Computed values

| Formula | Symmetry | Theory | G_Hill [GPa] | Young's modulus (Voigt–Reuss–Hill average) [GPa] | Frequency of the highest optical mode at Γ in the computed cell [1/cm] | E_mix (ref. BaZn₂Si₂O₇ and BaZn₂Ge₂O₇, both Cmcm) [meV per atom] | Poisson's ratio from the Hill-averaged bulk and shear moduli | Longitudinal sound velocity v_l (polycrystalline) [km s⁻¹] |
|---|---|---|---|---|---|---|---|---|
| Ba₂Ge₃O₁₄SiZn₄ | #6 | MACE-MPA-0 (machine-learned potential) | 26.28 | 71.30 | 931.1 | 0.838 | 0.356 | 5.118 |